gold vanadium sulfide (AuVS₂) (R3̄m) (at 5 GPa) was studied in v2-sregTM, where its DOS within ~0.2 eV of E_F equals 0.470 states/eV per atom and its mean Fermi velocity ⟨v_F⟩ equals 3.588 10⁵ m/s.
germanium carbide (P4̄m2) (on the lattice of SiC) was studied in DFT-PBEsol, where its DOS within ~0.2 eV of E_F equals 0.299 states/eV per atom.